Calculated properties

free-standing (110) film of 7 cation layers cut from zinc blende (F-43m) GaN, pristine surface, indexed using lattice parameters 4.5, 4.5 and 4.5 Å by r²SCAN+rVV10 (remark: not checked against measurements) => surface stress along the cell's 3.18 Å edge (positive if tensile) -0.98 N/m, surface stress perpendicular to the cell's 3.18 Å edge (positive if tensile) -0.07 N/m, magnitude of the shear surface stress along the cell's 3.18 Å edge 0.00 N/m